GGA-PBEsol run on Na3GdMn2O6 [#2] finished: calculated lowest direct bandgap = 1.96 eV
HSE run on defect chalcopyrite CdAl2S4 [#82] finished: calculated lowest direct bandgap = 4.08 eV; vs expt.: band gap = 4.2 eV (tetragonal, approximate)
HSE run on K2BiNbO6 [#38] finished: calculated lowest direct bandgap = 1.41 eV
r2SCAN+U run on CrWF6 [#149] finished: calculated lowest direct bandgap = 3.38 eV
HSE run on zinc-blende MnS finished: calculated lowest direct bandgap = 3.51 eV, D_calc = 3.26 g cm⁻³; vs expt.: density = 3.271 g/cm³ (sphalerite, 298 K)
HSE run on Na2Sr2AsCl3 [#166] finished: calculated lowest direct bandgap = 1.55 eV
HSE run on B4CO4 [#36] finished: calculated lowest direct bandgap = 7.84 eV
r2SCAN+U run on Na2CoGeO4 [P2/c] finished: calculated lowest direct bandgap = 2.90 eV
HSE run on PbGaTaO6 [#149] finished: calculated lowest direct bandgap = 2.89 eV
HSE06+D3 run on CsVI3 [#194] finished: calculated lowest direct bandgap = 3.72 eV, D_calc = 5.11 g cm⁻³
r²SCAN run on KNa3FeO3 [#36] finished: calculated lowest direct bandgap = 1.15 eV
HSE run on Sc2O2Se [#194] finished: calculated lowest direct bandgap = 2.81 eV
r2SCAN+U run on Li2Mn2(SO4)3 [#8] finished: calculated lowest direct bandgap = 5.01 eV
HSE run on PbPdF4 [#140] finished: calculated lowest direct bandgap = 3.39 eV
r2SCAN+U run on α-Hg2MoO4 finished: calculated lowest direct bandgap = 2.19 eV
HSE run on KNaThF6 [P-3] finished: calculated lowest direct bandgap = 9.34 eV
r2SCAN+U+rVV10 run on Ca4CoO5 [#160] finished: calculated lowest direct bandgap = 1.19 eV
GGA-PBE run on BaTiO3 [P41] finished: calculated lowest direct bandgap = 2.87 eV; vs expt.: BaTiO3 (tetragonal, P4mm): smallest direct gap = 3.13 eV (single crystal, 298 K, from k^2 extrapolation, optical absorption edge)
r²SCAN run on ZnMn2F6 [#60] finished: calculated lowest direct bandgap = 2.68 eV
HSE run on Rb3AgSnO5 [P-1] finished: calculated lowest direct bandgap = 2.16 eV
HSE run on CsHg2I5 [#155] finished: calculated lowest direct bandgap = 2.05 eV
GGA-PBE run on Ba2NiTiS4 [#70] finished: calculated lowest direct bandgap = 0.81 eV
HSE run on ZnB2O4 [#5] finished: calculated lowest direct bandgap = 5.87 eV, D_calc = 3.64 g cm⁻³, energy relative to the most stable decomposition products = 91 meV atom⁻¹; vs expt.: ZnB2O4 (phase not stated): density = 4.2 g/cm³ (single crystal)
HSE run on Y2Te3 [#62] finished: calculated lowest direct bandgap = 0.60 eV
r2SCAN+U run on TbMnWO6 [#4] (remark: 4f levels left out) finished: calculated lowest direct bandgap = 1.24 eV
HSE run on YSCl [#59] finished: calculated lowest direct bandgap = 3.90 eV
r2SCANh run on Be4In5Ir3S16 [#2] finished: calculated lowest direct bandgap = 2.25 eV, D_calc = 5.36 g cm⁻³
r²SCAN run on Bi4MnS7 [#12] finished: calculated lowest direct bandgap = 1.20 eV
HSE run on MgBeTe2 [#122] finished: calculated lowest direct bandgap = 2.90 eV
HSE run on Sr2MnTeO6 [#14] finished: calculated lowest direct bandgap = 2.82 eV, D_calc = 5.80 g cm⁻³, energy relative to the most stable decomposition products = -25 meV atom⁻¹
HSE run on CsTaS3 [#36] finished: calculated lowest direct bandgap = 1.13 eV
r2SCAN+U run on Ca2MnFeO5 [#46] finished: calculated lowest direct bandgap = 1.54 eV